Computed values

With PBE, we obtain for the FeSi-type ruthenium monosilicide(001) surface (space group P2_13) (21.3 Å thick layer) a vacuum work function of 4.7 eV.